Simulation summary

Co2TiSi2 (I4/mmm), on the lattice of Co2HfSi2 | r2SCAN meta-GGA | ρ(300 K) 22 μΩ·cm
tetragonal AgPtPd2 intermetallic (P4/mmm) | EAM (force field) | G_Hill 53.59 GPa | VRH-averaged elastic modulus E 146.4 GPa | C11 222.4 GPa | C12 157.7 GPa | C13 163.3 GPa | C33 233.7 GPa